Calculated properties

monoclinic ZrO2 in P21/c, F on O's site next to F on O's site, charge +1, spin 1/2, on the O site with 3 Zr at a mean 2.09 Å and the O site with 3 Zr at a mean 2.09 Å, about C1 symmetry, nucleus: Zr with 7 O at 2.07 to 2.30 Å, 3.33 Å from the atom with the most spin / DD-PBE0 on HSE06 geometries (remark: hardly checked against measurements for such a metal; the orbital term is left out, and may be large; the isotropic part lacks core polarization) / Zr-91 spin-dipolar hyperfine constant A$_{dip}$ (A∥ = A$_{iso}$ + 2A_dip): -1.31 MHz
rocksalt CaO with 2 Ca replaced by Be in a supercell of 16 formula units, one quasi-random atomic arrangement, lattice vectors frozen at their stress-free values, symmetry P$\bar{1}$, pseudo-cubic axes a, b, c from shortest to longest, one domain at 0 K / r2SCAN+rVV10 with PBEsol's Born charges and ε∞ (remark: not checked against measurements) / large-signal ε$_{r}$ (E ∥ c, ±1 MV/cm): 12.6 / electric-field-induced polarisation in the c direction at 1 MV/cm: 1.03 μC/cm2 / c-axis energy storage density (ESD) at 1 MV/cm: 0.51 J/cm³
amorphous Si3N4 with 4.3 NH2 and 4.3 NH per nm², etch step (*N)2SiF2 + HF(g) → (*N)SiF3 + *NH (HF breaking the Si-N back bond; once the site has reacted with 1 HF), at the Si that starts bonded to F at 1.59, F at 1.60, N at 1.72 and N at 1.73 Å, whose 1.72 Å bond breaks, 1.16 nm² cell / transition-state theory on r2SCAN+rVV10 (remark: this method missed its lab check on barriers; its edge-sharing tetrahedra may be unusually reactive; one patch of a glass that a learned potential made; one site of one small amorphous model; the surface is metastable, as it has a lower form) / base-10 logarithm of the reaction rate in s⁻¹ per unoccupied site, starting from the gaseous reactant at 1 Torr and 250 °C: -2.7 / base-10 logarithm of the reaction rate in s⁻¹ per unoccupied site, starting from the gaseous reactant at 1 Torr and 600 °C: -0.6 / log10 of the forward rate constant (s⁻¹) at 25 °C, starting from the adsorbed reactant: -10.0 / log10 of the forward rate constant (s⁻¹) at 250 °C, starting from the adsorbed reactant: -0.3 / log10 of the forward rate constant (s⁻¹) at 600 °C, starting from the adsorbed reactant: 4.8
gaseous NbF5(py), name: pentafluoro(pyridine)niobium / ωB97M-V without VV10//ωB97X-D3(BJ) / dipole moment: 6.91 D
CH4 adsorbed on Si-terminated PtSi(011) (axes b < a < c) precovered with 3.8 CH3 per nm², 1.58 nm² cell / optB88-vdW//rev-vdW-DF2 (remark: the same calculation in rev-vdW-DF2 missed its lab check on clean surfaces) / binding energy to the surface (negative if bound): -0.23 eV / adsorption energy difference from the bare surface (positive if weaker): -0.04 eV
ordered Ga$_{0.25}$Al$_{0.75}$P in P$\bar{4}$3m, vanadium-for-gallium substitution, ordered alloy, chemical potentials referenced to the elemental phases / rev-vdW-DF2 with HSE06 band edges (remark: not checked against measurements) / formation energy with the Fermi level at midgap: 1.27 eV / most stable charge state with the Fermi level at midgap: 0.00 e
wurtzite BeO in P6$_{3}$mc, interstitial fluorine, in the q = -1 charge state / r2SCAN + T-matrix (remark: not checked against measurements; the defect's scattering is probably a little low; a charged defect's resonance can depend on the cell's size) / lowest resonant phonon-scattering frequency, sharp or broad, from the scattering phase shifts: 6.9 THz
ferroelectric orthorhombic HfO$_{2}$, oxygen monovacancy paired with a titanium-for-hafnium substitution, charge -2, spin 1, on the O site with 4 Hf at a mean 2.18 Å, about C1 symmetry, nucleus: Hf with 6 O at 2.03 to 2.23 Å, 3.72 Å from the atom with the most spin / DFT-HSE06 (remark: the electron may be partly the host's own) / atomic spin population (Voronoi partitioning): 0.019 electrons / p-projected spin magnetization within the atom's PAW sphere: 0.001 electrons / N$_{d}$↑ − N$_{d}$↓ in the atom's PAW sphere: 0.006 electrons
decomposition of adsorbed Ti(cyclo[CCHCHCHCHCH]) to an adsorbed titanium atom and adsorbed cyclo[CCHCHCHCHCH] on the Ti$_{5}$Si$_{3}$(0001) surface terminated by both silicon and titanium / optB88-vdW//rev-vdW-DF2 (remark: this method puts whole depositions too far uphill; the program warned about an electronic state) / reaction energy with each species adsorbed separately: 0.33 eV
amorphous In$_{2}$O$_{3}$ (a-In$_{2}$O$_{3}$), In atom (bonded to 5 O at 2.00 to 2.26 Å), undefected host, quenched structure no. 6 / DFT-r2SCAN (remark: such values missed their lab check, which had only other elements; a learned potential made the glass) / ¹¹⁵In C_Q: 228 MHz / EFG asymmetry parameter η: 0.71
OH-terminated amorphous InGaZnO$_{4}$ (6.9 OH nm⁻²), band of the bend of OH bonded to Ga and In (one mode per cell) at the reacting site before the step O-HfCl3* + H2O → O-HfCl2(OH)* + HCl (earlier: HfCl4 binds at O-H and loses Cl as HCl), simulation cell of 1.2 nm² / DFT-PBEsol (remark: such values missed their lab check in r2SCAN+rVV10; one small patch, and a learned potential made the glass; other bonds also changed, which the equation doesn't show) / harmonic normal-mode frequency: 921 cm-1
amorphous In-Ga oxide (In:Ga = 2:1), O atom (bonded to 3 In and 1 Ga; 2.49 Å from the defect) at an O vacancy (charge +2; the missing O was bonded to 4 In; nearest metals In at 1.8 Å, In at 2.3 Å, In at 2.5 Å, In at 2.8 Å and Ga at 3.5 Å) / DFT-r2SCAN (remark: not checked against measurements; a learned potential made the glass; includes a lasting rearrangement of the glass; without the cell's charged background, about 0.2 eV higher per unit of positive charge; with the core hole its sign may differ) / initial-state ΔBE(O 1s) vs. the O mean in the defect-free film: 0.93 eV / initial-state O 1s core-level shift (CLS) from the same atom's binding energy in the pristine structure: 0.32 eV
amorphous In-Zn mixed oxide with a molar In-to-Zn ratio of 1:5, O atom (bonded to 1 In and 3 Zn at 1.96 to 2.23 Å), undefected host, quenched structure no. 3 / HSE06 on r2SCAN geometries (remark: such values missed their lab check; a learned potential made the glass) / ¹⁷O quadrupole coupling constant (C_Q): -2.95 MHz
the reaction Si3H8* → SiH3SiH2* + SiH3* on Si-terminated tetragonal WSi2(112) precovered with 12.9 O per nm², 1.24 nm² cell / harmonic transition-state theory on optB88-vdW//rev-vdW-DF2 (remark: the same calculation in rev-vdW-DF2 missed its lab check on clean surfaces' barriers; the surface itself rearranges; it may split as it lands; the layer rearranges into a higher form than its reference, and a lower one may exist; may include a further rebuilding of the surface; a lower path may have been missed; no saddle, and the path may rise further) / log10 of the rate constant of the forward reaction in s⁻¹ at 200 °C: -22.1 / log10 of the rate constant of the forward reaction in s⁻¹ at 300 °C: -16.0 / log10 of the rate constant of the forward reaction in s⁻¹ at 400 °C: -11.7
amorphous In-Ga mixed oxide with a molar In-to-Ga ratio of 1:5, O atom (bonded to 3 Ga at 1.83 to 1.95 Å), undefected host, quenched structure no. 3 / HSE06 on r2SCAN geometries (remark: such values missed their lab check; a learned potential made the glass) / ¹⁷O quadrupole coupling constant (C_Q): 5.69 MHz
amorphous In-Zn mixed oxide with a molar In-to-Zn ratio of 1:2, O atom (bonded to 2 In and 2 Zn; 3.66 Å from the defect) at an O vacancy (charge 0; the missing O was bonded to 2 In and 1 Zn; nearest metals In at 1.6 Å, Zn at 1.6 Å, In at 2.1 Å, Zn at 2.9 Å and Zn at 3.2 Å) / DFT-r2SCAN (remark: not checked against measurements; a learned potential made the glass; with the core hole its sign may differ) / initial-state ΔBE(O 1s) vs. the O mean in the defect-free film: -0.47 eV / initial-state O 1s core-level shift (CLS) from the same atom's binding energy in the pristine structure: -0.02 eV
AlN (wurtzite), Zn content 16.7% and Hf content 16.7% of cation sites, (0001) film, +2% epitaxial strain, one Al$_{32}$Zn$_{8}$Hf$_{8}$N$_{48}$ SQS supercell / r2SCAN+rVV10 / Bader charge of N (average): -2.23 e
CH2 adsorbed on Mo(110) precovered with 1.1 PhMe per nm², A = 1.75 nm² / optB88-vdW//rev-vdW-DF2 (remark: the same calculation in rev-vdW-DF2 missed its lab check on clean surfaces; the clean surface's cell may differ in width) / adsorption energy difference from the bare surface (positive if weaker): -0.02 eV
gas-phase dissociation NbF5(OMe2)⁺ (in loosely held pieces) → NbF4(OMe2)⁺ + F / ωB97M-V//ωB97X-D3(BJ) (remark: not checked against measurements) / ΔE of dissociation at 0 K: 1.99 eV
substitutional As at a Si site of the coincidence interface joining Si-terminated CoSi$_{2}$(111) to body-centred cubic Ta(110), area per solute 1.22 nm², surface cell ratio 5:8, relative rotation 24.7°, residual Ta strain 0.5% / -1.5% / RPBE (remark: the same calculation in r2SCAN missed its lab check; an idealized interface, with no sites tried inside the Ta; the conductor would break within itself first) / Rice-Wang change in cleavage work per impurity atom (negative when embrittling), impurity left on the CoSi$_{2}$ side of the cleaved interface: -1.13 eV
amorphous ZrO$_{2}$ sandwiched between two Pt(111) electrodes, O atom (bonded to 4 Zr at 2.07 to 2.43 Å; 3.7 Å into the amorphous ZrO2 from the electrode's outer plane) in a stack / r2SCAN ΔSCF (remark: atoms' shifts narrowly missed their lab check; one small model of the interface; the shift's zero is unsure by a few tenths of an eV) / core-level shift (CLS) of O 1s from its mean binding energy in amorphous ZrO$_{2}$ between 3 and 5.5 Å from the metal: 0.89 eV
beta-Ga$_{2}$O$_{3}$ in C2/m, magnesium-for-gallium substitution paired with a carbon-for-oxygen substitution, charge +2, spin 1/2, on the O site with 3 Ga at a mean 1.91 Å and the Ga site with 6 O at a mean 2.00 Å, about C1 symmetry, nucleus: Ga with 4 O at 1.79 to 1.94 Å, 2.67 Å from the atom with the most spin / DFT-HSE06 / ⁶⁹Ga quadrupolar coupling constant C$_{Q}$: 38.3 MHz / EFG asymmetry parameter η: 0.59 / atomic spin population (Voronoi partitioning): 0.008 electrons / local s-channel spin population (PAW-sphere projection): 0.004 electrons / p-projected spin magnetization within the atom's PAW sphere: 0.006 electrons / N$_{d}$↑ − N$_{d}$↓ in the atom's PAW sphere: 0.001 electrons
amorphous In-Zn mixed oxide with a molar In-to-Zn ratio of 5:1, O atom (neighbours In at 2.10 Å (which has 5 O), In at 2.12 Å (5 O), In at 2.18 Å (6 O), In at 2.54 Å (6 O)), undefected host, quenched structure no. 4 / HSE06 ΔSCF on r2SCAN geometries (remark: not checked against measurements; a learned potential made the glass) / oxygen 1s core-level binding energy minus its mean value in the film without defects: -0.26 eV
bare Al(111) surface, ordered monolayer of the carboxylic acid C13H26O2 (R-COOH → RCOO* + ½ H2, R = dodecyl), coverage 3.63 molecules nm⁻², 1 per surface cell / BEEF-vdW on rev-vdW-DF2 geometries (remark: not checked against measurements) / work function of the bare surface: 4.29 eV
atomic H adsorbed on Ru/Si-terminated CsCl-type RuSi(110) precovered with 2.1 tmm per nm², 0.97 nm² cell, tmm: trimethylenemethane / rev-vdW-DF2 / net adsorbate charge (Bader partitioning of the electron density): -0.19 e / adsorption-induced work function shift Δφ: 0.02 eV / highest harmonic wavenumber of the adsorbate: 1828 cm-1
amorphous In-Ga mixed oxide with a molar In-to-Ga ratio of 1:2, O atom (neighbours Ga at 1.85 Å (which has 4 O), In at 2.09 Å (6 O), In at 2.14 Å (5 O)), no defects, quench #1, broadening = 1 eV, energy calibrated to expt. ZnO peak / r2SCAN with a full core hole (remark: not checked against measurements; a learned potential made the glass) / O K-edge absorption cross section at the 1st of 3 peaks: 0.90 Mb / O K-edge absorption cross section at the 2nd of 3 peaks: 1.02 Mb / absolute height of the 3rd of 3 oxygen K-edge absorption peaks: 0.30 Mb
Rh(Me-amd)(CO)$_{2}$(g) + NH$_{2}$(g) → Rh(CH$_{3}$NC(CH$_{3}$)NCH$_{2}$)(CO)$_{2}$(g) + NH$_{3}$(g), Me-amd: N,N'-dimethylacetamidinate / ωB97M-V//ωB97X-D3(BJ) (remark: this method missed its lab check on transition metals' reaction enthalpies) / Δ$_{r}$H(298 K): -90.1 kJ/mol / free enthalpy of reaction Δ$_{r}$G at 100 °C and 1 bar: -87.2 kJ/mol / free enthalpy of reaction Δ$_{r}$G at 200 °C and 1 bar: -86.8 kJ/mol / free enthalpy of reaction Δ$_{r}$G at 300 °C and 1 bar: -86.4 kJ/mol / free enthalpy of reaction Δ$_{r}$G at 400 °C and 1 bar: -86.1 kJ/mol
SiHCH$_{3}$* → CH$_{3}$* + SiH* on Co/Si-terminated CoSi$_{2}$(110) / rev-vdW-DF2 (remark: not checked against measurements) / reaction energy with each species adsorbed separately: -0.04 eV
H_Co defect 0.1 Å beneath the Co/Si-terminated (100) surface of CoSi, H at the vacancy edge, cost of creating the vacancy included / r2SCAN+rVV10 on rescaled rev-vdW-DF2 geometries (remark: the same calculation in rev-vdW-DF2 missed its lab check on pure metals; the slab may have a lower magnetic state; the clean slab may be magnetic) / substitution energy of H for Co, H from gaseous ½ H$_{2}$, Co returned to ferromagnetic solid Co: 0.28 eV
clean GaN(10$\bar{1}$0) surface, ordered monolayer of the carboxylic acid C11H5F17O2 (R-COOH → RCOO* + H*, R = 1H,1H,2H,2H-perfluorodecyl, H* on a surface anion), coverage 2.43 molecules nm⁻², 2 per surface cell / optB88-vdW on rev-vdW-DF2 geometries (remark: this kind of calculation missed its lab check; such changes were mostly too negative) / work function shift ΔΦ on coating (vacuum-level step, excluding band bending): -0.05 eV
clean Rh(111) surface, Cl atom (bonded to 3 Rh of the surface; one of 2 alike) of the adsorbed product of the step SiH2Cl* → SiH2* + Cl* (earlier: SiH2Cl2 dissociates at its bond to Cl), θ = 1.01 nm⁻² / RPBE ΔSCF on r2SCAN+rVV10 geometries (remark: its lab check passed, but had no case like this; the product may have lower forms) / Cl 2p3/2 core-level binding energy relative to E$_{F}$ (calibrated against one experimental peak): 198.60 eV
CH$_{3}$CNCH$_{3}$* dissociating to CH$_{3}$NCCH$_{2}$* + H* on Al/Cu-terminated η2-CuAl(001) (b < c < a) / optB88-vdW//rev-vdW-DF2 (remark: not checked against measurements) / reaction energy with each species adsorbed separately: 0.04 eV